Simulation summary

| Formula | Space group | Theory | Result |
|---|---|---|---|
| Pd₃Ag/Ag/Pd(111) under −2% strain at 20 °C | - | VASP (RPBE) | center of the d band -1.44 eV; lowest ΔE for place exchange with the second layer 0.03 eV; CO adsorption energy E_ads -1.53 eV; CO coverage θ 0.48 ML |
| trigonal RbLuW₂O₈ | P3̄m1 | DFT (r2SCAN) | single-particle level of the hole polaron measured from the VBM 1.77 eV; hole self-trapping energy 0.75 eV |
| F–Si(CH₂)–O–Si–H dimer under a strain of +2% | - | VASP (PBE, initial state) | Si(2p) core-electron binding energy shift at the right atom 0.42 eV |
| orthorhombic CuBeBr₃ | C222 | r2SCAN+rVV10 | formation energy from the elements -0.80 eV atom⁻¹ |